Calculated properties

Formula	Space group	Case	Functional	Remark	Result
HfN	Fm3̄m	Mn impurity, rich limits from the elemental reference phases or the onset of spontaneous vacancy formation, neglecting secondary compound phases	RPBE on r²SCAN geometries	not checked against measurements	activation energy for interstitial diffusion at equilibrium under Hf-rich conditions, referenced to the most stable site 5.94 eV; activation energy for interstitial diffusion at equilibrium under N-rich conditions, referenced to the most stable site 6.71 eV
WSi₂	I4/mmm	Mg impurity, rich limits from the elemental reference phases or the onset of spontaneous vacancy formation, neglecting secondary compound phases	RPBE on r²SCAN geometries	not checked against measurements; may not be converged with the cell's size; this route is in doubt	activation energy for interstitial diffusion at equilibrium under W-rich conditions, referenced to the most stable site 8.17 eV; activation energy for interstitial diffusion at equilibrium under Si-rich conditions, referenced to the most stable site 7.72 eV
TiN	Fm3̄m	Cu impurity, rich limits from the elemental reference phases or the onset of spontaneous vacancy formation, neglecting secondary compound phases	optB86b-vdW on r²SCAN geometries	not checked against measurements	activation energy for interstitial diffusion at equilibrium under Ti-rich conditions, referenced to the most stable site 5.56 eV; activation energy for interstitial diffusion at equilibrium under N-rich conditions, referenced to the most stable site 7.51 eV
WC	P-6m2	dissolved Ru, rich limits set by the pure elements or spontaneous vacancies, ignoring other compounds	PBEsol on r²SCAN geometries	not checked against measurements	activation energy for interstitial diffusion at equilibrium under W-rich conditions, referenced to the most stable site 10.37 eV; activation energy for interstitial diffusion at equilibrium under C-rich conditions, referenced to the most stable site 10.87 eV
NiSi	Pnma	Fe impurity, rich limits from the elemental reference phases or the onset of spontaneous vacancy formation, neglecting secondary compound phases	optB86b-vdW on r²SCAN geometries	not checked against measurements	activation energy for interstitial diffusion at equilibrium under Ni-rich conditions, referenced to the most stable site 3.22 eV; activation energy for interstitial diffusion at equilibrium under Si-rich conditions, referenced to the most stable site 4.20 eV
Nb2N	P-31m	dissolved W, rich limits set by the pure elements or spontaneous vacancies, ignoring other compounds	optB86b-vdW on r²SCAN geometries	not checked against measurements; a lower, disordered structure isn't counted; this route is in doubt	activation energy for interstitial diffusion at equilibrium under Nb-rich conditions, referenced to the most stable site 7.34 eV; activation energy for interstitial diffusion at equilibrium under N-rich conditions, referenced to the most stable site 8.92 eV
TaN	P6̄m2	Si impurity, rich limits from the elemental reference phases or the onset of spontaneous vacancy formation, neglecting secondary compound phases	DFT (r2SCAN)	not checked against measurements	activation energy for interstitial diffusion at equilibrium under Ta-rich conditions, referenced to the most stable site 8.28 eV; activation energy for interstitial diffusion at equilibrium under N-rich conditions, referenced to the most stable site 10.17 eV
ZrN	Fm3̄m	Al impurity, rich limits from the elemental reference phases or the onset of spontaneous vacancy formation, neglecting secondary compound phases	DFT (r2SCAN)	not checked against measurements	activation energy for interstitial diffusion at equilibrium under Zr-rich conditions, referenced to the most stable site 8.37 eV; activation energy for interstitial diffusion at equilibrium under N-rich conditions, referenced to the most stable site 10.59 eV
TiSi2	Fddd	dissolved Ge, rich limits set by the pure elements or spontaneous vacancies, ignoring other compounds	DFT (r2SCAN)	not checked against measurements	activation energy for interstitial diffusion at equilibrium under Ti-rich conditions, referenced to the most stable site 3.78 eV; activation energy for interstitial diffusion at equilibrium under Si-rich conditions, referenced to the most stable site 2.98 eV
Ta₄N₃	I4/mmm	Cu impurity, ordered alloy, μ at each rich limit fixed by the pure element or where vacancies form spontaneously, secondary phases not included	PBEsol on r²SCAN geometries	not checked against measurements; this route is in doubt	activation energy for interstitial diffusion at equilibrium under Ta-rich conditions, referenced to the most stable site 5.85 eV; activation energy for interstitial diffusion at equilibrium under N-rich conditions, referenced to the most stable site 6.86 eV
TaC	Fm3̄m	Ge impurity, rich limits from the elemental reference phases or the onset of spontaneous vacancy formation, neglecting secondary compound phases	DFT (r2SCAN)	not checked against measurements	activation energy for interstitial diffusion at equilibrium under Ta-rich conditions, referenced to the most stable site 8.72 eV; activation energy for interstitial diffusion at equilibrium under C-rich conditions, referenced to the most stable site 9.35 eV
MoSi₂	I4/mmm	W impurity, rich limits from the elemental reference phases or the onset of spontaneous vacancy formation, neglecting secondary compound phases	DFT (r2SCAN)	not checked against measurements; may not be converged with the cell's size; this route is in doubt	activation energy for interstitial diffusion at equilibrium under Mo-rich conditions, referenced to the most stable site 8.99 eV; activation energy for interstitial diffusion at equilibrium under Si-rich conditions, referenced to the most stable site 10.40 eV